First-principles data

We ran HSE06 on lanthanum replacing hafnium (La_Hf) in baddeleyite-type HfO₂ (spin state with total moment 1 μB for defect charge 0 and 0 μB for defect charge -1) (remark: such barriers missed their lab check, and real ones can be far lower) and found that its classical capture barrier from the configuration-coordinate curves (electron capture at charge 0) is 1.42 eV.

When a silicon interstitial (Siᵢ) in β-Si₃N₄ (total magnetization (μB): 1 for q = +3, 0 for q = +2, metastable minimum for q = +2) is calculated with DD-r²SCAN (remark: such barriers missed their lab check, and real ones can be far lower), the classical capture barrier from the configuration-coordinate curves (hole capture at charge +2) is 0.02 eV and the Marcus capture barrier (hole capture at charge +2) is 0.02 eV.

We ran DD-r²SCAN on Sn on In's site next to a vacancy of O in InGaZnO4 [P2/m] (with its cations ordered, on the In site with 6 O neighbours at a mean 2.19 Å and the O site with 1 Ga + 3 In neighbours at a mean 2.15 Å, net spin 0 μB at charge +3 and 1 μB at charge +2, in a metastable form at charge +2) (remark: one charge is never the lowest (negative U); the pair isn't bound at some charges; one vibration describes it poorly; from an extrapolated curve; such barriers missed their lab check, and real ones can be far lower) and found that its classical capture barrier from the configuration-coordinate curves (electron capture at charge +3) is 0.00 eV, its Marcus capture barrier (electron capture at charge +3) is 0.00 eV and its Marcus capture barrier (hole capture at charge +2) is 0.79 eV.

When the vacancy–boron complex (V_Si–B_Si) in Si (spin state with total moment 0 μB for defect charge +1 and 1 μB for defect charge 0) is calculated with HISS (remark: the carrier changes its orbital on the way; from an extrapolated curve; such barriers missed their lab check, and real ones can be far lower), the classical capture barrier from the configuration-coordinate curves (electron capture at charge +1) is 1.32 eV.

We ran r²SCAN on tellurium replacing oxygen (Te_O) in beta-Ga₂O₃ [C2/m] (O site with 3 Ga ligands, mean bond length 1.91 Å, net spin moment 0 μB when the charge is +4 and 1 μB when it is +3) (remark: the same atoms are lower as another defect; a lower electronic state was found; one charge is never the lowest (negative U); one vibration describes it poorly; from an extrapolated curve; such barriers missed their lab check, and real ones can be far lower) and found that its classical capture barrier from the configuration-coordinate curves (electron capture at charge +4) is 0.02 eV and its Marcus capture barrier (electron capture at charge +4) is 0.02 eV.

When a silicon interstitial (Siᵢ) in 4H-SiC (spin state with total moment 1 μB for defect charge +1 and 0 μB for defect charge 0) is calculated with HISS (remark: a lower state was found; one charge is never the lowest (negative U); such barriers missed their lab check, and real ones can be far lower), the classical capture barrier from the configuration-coordinate curves (electron capture at charge +1) is 0.88 eV, the Marcus capture barrier (electron capture at charge +1) is 0.61 eV and the Marcus capture barrier (hole capture at charge 0) is 1.58 eV.

We ran DD-r²SCAN on a vacancy of O in monoclinic ZrO2 [P21/c] (on the O site with 4 Zr neighbours at a mean 2.21 Å, net spin 0 μB at charge 0 and 1 μB at charge -1) (remark: from an extrapolated curve; such barriers missed their lab check, and real ones can be far lower) and found that its classical capture barrier from the configuration-coordinate curves (electron capture at charge 0) is 0.00 eV and its Marcus capture barrier (electron capture at charge 0) is 0.00 eV.

When bismuth replacing silicon (Bi_Si) in alpha-quartz SiO₂ (spin state with total moment 1 μB for defect charge 0 and 0 μB for defect charge -1) is calculated with r²SCAN (remark: one vibration describes it poorly; such barriers missed their lab check, and real ones can be far lower), the classical capture barrier from the configuration-coordinate curves (hole capture at charge -1) is 0.96 eV and the Marcus capture barrier (hole capture at charge -1) is 0.33 eV.

We ran DD-r²SCAN on mercury replacing gallium (Hg_Ga) in GaN (spin state with total moment 1 μB for defect charge 0 and 0 μB for defect charge -1) (remark: from an extrapolated curve; such barriers missed their lab check, and real ones can be far lower) and found that its classical capture barrier from the configuration-coordinate curves (hole capture at charge -1) is 0.25 eV.

When substitutional sulfur (S_Ge) in Ge (spin state with total moment 1 μB for defect charge +1 and 0 μB for defect charge 0) is calculated with HISS (remark: it has rearranged away from the named sites; one vibration describes it poorly; such barriers missed their lab check, and real ones can be far lower), the classical capture barrier from the configuration-coordinate curves (hole capture at charge 0) is 0.00 eV.

We ran HSE06 on a vacancy of In in CuAu-I ordered InGaAs2 [P-4m2] (net spin 2 μB at charge -1 and 1 μB at charge -2) (remark: such barriers missed their lab check, and real ones can be far lower) and found that its classical capture barrier from the configuration-coordinate curves (electron capture at charge -1) is 0.00 eV, its Marcus capture barrier (electron capture at charge -1) is 0.00 eV and its Marcus capture barrier (hole capture at charge -2) is 0.18 eV.

When manganese replacing lanthanum (Mn_La) in hexagonal La₂O₃ (spin state with total moment 4 μB for defect charge 0 and 5 μB for defect charge -1) is calculated with r²SCAN (remark: the carrier changes its orbital on the way; one vibration describes it poorly; the host also self-traps holes; from an extrapolated curve; such barriers missed their lab check, and real ones can be far lower), the classical capture barrier from the configuration-coordinate curves (hole capture at charge -1) is 0.04 eV and the Marcus capture barrier (hole capture at charge -1) is 0.00 eV.

We ran HISS on a vacancy of O in Si2N2O [Cmc21] (net spin 1 μB at charge +1 and 0 μB at charge 0) (remark: one charge is never the lowest (negative U); such barriers missed their lab check, and real ones can be far lower) and found that its classical capture barrier from the configuration-coordinate curves (electron capture at charge +1) is 2.16 eV, its Marcus capture barrier (electron capture at charge +1) is 2.32 eV, its classical capture barrier from the configuration-coordinate curves (hole capture at charge 0) is 0.00 eV and its Marcus capture barrier (hole capture at charge 0) is 0.01 eV.

We ran HSE06 on silver replacing titanium (Ag_Ti) in rutile TiO₂ (spin state with total moment 0 μB for defect charge +1 and 1 μB for defect charge 0) (remark: the same atoms are lower as another defect; depends on the cell's size; the host also self-traps holes; such barriers missed their lab check, and real ones can be far lower) and found that its classical capture barrier from the configuration-coordinate curves (hole capture at charge 0) is 0.01 eV and its Marcus capture barrier (hole capture at charge 0) is 0.01 eV.